Simulation summary

When a dilute Si dopant in TiAl$_{3}$ (I4/mmm) is calculated with r²SCAN (remark: it replaces Al; with a chemical potential of -0.34 eV for the replaced atom), the impurity solution energy relative to its pure element is -0.35 eV.

We ran r²SCAN+rVV10 with HSE06 band edges on Rb$_{2}$YScTe$_{4}$ (P2/m) and found that its p-type pinning energy E$_{pin}$(p) − E$_{VBM}$ is -0.64 eV and its n-type doping limit (E$_{CBM}$ − E$_{F}$) is -0.80 eV.

We ran HSE on a (10$\bar{1}$0)-oriented ZnO surface (P6$_{3}$mc) (top layer a half-occupied layer of ZnO, then ZnO, from the bulk band edges) and found that its ionisation energy is 6.73 eV. As measured, ZnO (zincite, P63mc) has an ionisation energy of 7.8 eV (film, nanostructure, nanocrystalline coating, surface not cleaned in vacuum, XPS valence band edge).

We ran HSE on the H–vacancy complex (H$_\text{i}$–Va$_\text{O}$) in B1 MgO (remark: shallow levels aren't counted) and found that its highest stable q is 3 e.